Simulation summary

formula  case  method  remark  surface reaction barrier from the adsorbed reactant, E_act [eV]
α-cristobalite SiO2(101) with 4.9 single silanols per nm²  reaction O-Hf(C5H5)(NMe2)2* + O3 → O-Hf(NMe2)2(C5H5O3)* (oxidant's insertion; following O-H* + HfCp(NMe2)3 → O-Hf(C5H5)(NMe2)2* + HNMe2; the grafted Hf is bonded to one O of the surface), 1.63 nm² cell  r²SCAN+rVV10  not checked against measurements; a lower path may exist; a spin crossing wasn't calculated; an electron probably moves on adsorption; its electronic state is in doubt; one determinant describes ozone poorly; the surface has already gained unpaired spins  0.47